A complex of F replacing O and Ge replacing Y in cubic Y<sub>2</sub>O<sub>3</sub> (charge -1, spin 1/2, on the Y site with 6 O at a mean 2.28 Å, about C1 symmetry, nucleus: Y with 1 F at 2.22 Å and 5 O at 2.23 to 2.34 Å, 3.48 Å from the atom with the most spin) was studied in HSE06 (remark: the isotropic part lacks core polarization), where its isotropic ⁸⁹Y hyperfine coupling a equals -10.6 MHz and its axial ⁸⁹Y hyperfine coupling b (A∥ = a + 2b) equals -1.70 MHz.